SnO2 (No. 136), rutile-type structure, in shear on (010) along [001], other stresses relaxed; r2SCAN; distance between the Sn-O neighbours that the load stretches most (at 17.5% shear strain) 2.096 Å; distance between the Sn-O neighbours that the load stretches most (at 21% shear strain) 2.111 Å; distance between the Sn-O neighbours that the load stretches most (at 24.5% shear strain) 2.128 Å; distance between the Sn-O neighbours that the load stretches most (at 28% shear strain) 2.149 Å; distance between the Sn-O neighbours that the load stretches most (at 31.5% shear strain) 2.169 Å; distance between the Sn-O neighbours that the load stretches most (at 35% shear strain) 2.192 Å